{"compound": "AlN", "system": "pair made of Zr at the Al position and an Al vacancy, charge +1, spin 3/2, about Cs symmetry, nucleus: N with 3 Al at 1.89 to 1.94 Å and 1 Zr at 2.93 Å, 3.55 Å from the atom with the most spin", "method": "PBEsol on HSE06 geometries", "remark": "the ground state is unsure", "a_iso(¹⁴N) [MHz]": 6.83, "nitrogen-14 anisotropic hyperfine parameter (A∥ − a)/2 [MHz]": 9.91, "C_Q(¹⁴N) [MHz]": 4.06, "local spin population from Voronoi analysis [electrons]": 0.670}